First-principles data

compound  symmetry  system  functional  remark  result
B1 Ca3 O32 V12  No. 1  -  HSE06  -  average volume per atom 13.7 Å3/atom
Os3 W1 Zr2 (11-23) surface  No. 166  -  r2SCAN  -  surface formation energy 2.73 J m⁻²
F6 Ga1 Li1 Pb1  No. 163  -  PBE0  -  ΔEf -2.78 eV atom⁻¹
Cd1 Hg2 Te4 Zn1  No. 160  -  r2SCAN+rVV10  -  magnetization M 0.00 μ_B/atom
Co5 Ir13 Mn2  No. 156  -  r2SCAN  -  average volume per atom 13.4 Å3/atom
Mo5 Os1 Si12  No. 12  -  r2SCAN  -  mass density 7.00 g/cc; E_hull (compound itself excluded from the hull) 73 meV per atom; atomisation energy per atom 5.53 eV atom⁻¹; DOS(EF) 0.19 per eV per atom
Al1 Bi1 O6 Sr1 Ti1  No. 146  -  r2SCAN  -  ΔEf -2.84 eV atom⁻¹
Ag11GaMoAs3Se16  Pm  (11-1) surface  r2SCAN+rVV10  perhaps lowered by a distortion  surface formation energy 0.37 J m⁻²
Ge18 Hf17  No. 4  -  r2SCAN  -  modulus of rigidity (G) 65 GPa; tensile modulus 167 GPa
Si1 Sn1 Sr2 Zn2  No. 59  -  r2SCAN  -  ΔEf -0.56 eV atom⁻¹
Nb5V7O30  Pm  -  r2SCAN+rVV10  -  K0 127 GPa
Nb3Ni8Pd  I4/mmm  -  r2SCAN  -  K0 227 GPa